Calculated properties

## intermetallic Sc2RhCu [Pmma, No. 51]
r²SCAN results
rigidity modulus: 50.3 GPa
Young modulus: 132 GPa
Poisson's ratio (μ): 0.31
ρ_calc: 6.34 g/cm^3
bulk modulus under hydrostatic loading: 118 GPa
universal anisotropy: 0.03

## intermetallic LaNi4In [Cmmm, No. 65]
r²SCAN results
rigidity modulus: 53.5 GPa
Young modulus: 141 GPa
Poisson's ratio (μ): 0.32
ρ_calc: 8.54 g/cm^3
bulk modulus under hydrostatic loading: 128 GPa
universal anisotropy: 0.95

## Cs2PbNb6Cl18 [R-3]
r2SCAN+rVV10 results
rigidity modulus: 13.9 GPa
Young modulus: 35.5 GPa
Poisson's ratio (μ): 0.28
ρ_calc: 4.11 g/cm^3
bulk modulus under hydrostatic loading: 26.8 GPa
universal anisotropy: 0.87

## NiGaCrO4 [Imma]
r2SCAN+U results
rigidity modulus: 89.1 GPa
Young modulus: 235 GPa
Poisson's ratio (μ): 0.32
ρ_calc: 5.74 g/cm^3
bulk modulus under hydrostatic loading: 214 GPa
universal anisotropy: 0.15

## TbSb2 (terbium antimonide) [Cmce, No. 64]
r2SCAN+rVV10 results
rigidity modulus: 36.0 GPa
Young modulus: 91.5 GPa
Poisson's ratio (μ): 0.27
ρ_calc: 8.10 g/cm^3
bulk modulus under hydrostatic loading: 65.7 GPa
universal anisotropy: 0.70

## intermetallic YAg4Zn2 [I4/mmm, No. 139]
r²SCAN results
rigidity modulus: 21.9 GPa
Young modulus: 61.1 GPa
Poisson's ratio (μ): 0.39
ρ_calc: 8.55 g/cm^3
bulk modulus under hydrostatic loading: 95.4 GPa
universal anisotropy: 2.0

## Ca2Cr2N3 [C2/m]
r²SCAN results
rigidity modulus: 66.5 GPa
Young modulus: 167 GPa
Poisson's ratio (μ): 0.26
ρ_calc: 4.05 g/cm^3
bulk modulus under hydrostatic loading: 115 GPa
universal anisotropy: 0.20

## intermetallic ZrNbPd [P4/nmm, No. 129]
r²SCAN results
rigidity modulus: 50.6 GPa
Young modulus: 136 GPa
Poisson's ratio (μ): 0.34
ρ_calc: 8.72 g/cm^3
bulk modulus under hydrostatic loading: 145 GPa
universal anisotropy: 0.41